Simulation summary

CF₂ on partially silylated alpha-cristobalite SiO₂(101) with 2.4 OSiMe3 and 2.4 OH per nm², coverage 0.61 per nm², reacted: CHF2 (with H from the surface, on C) by HSE06-D3//r²SCAN+rVV10 (remark: not checked against measurements; one of several forms of this termination; other products may be lower) => reactive chemisorption energy, gas-phase reference (negative = exothermic) -2.83 eV